First-principles data

zinc-blende ZnSe, C at the Zn position, neutral charge state / GGA-PBEsol (remark: from a small supercell, whose images affect the defect strongly) / on-site force constant of C (in any direction): 6.4 eV/Å²
bixbyite indium oxide, C in an interstitial position, net charge +4 e / HSE / on-site force constant of C (softest direction): 23.8 eV/Å² / on-site force constant of C (intermediate direction): 76.7 eV/Å² / on-site force constant of C (stiffest direction): 80.3 eV/Å²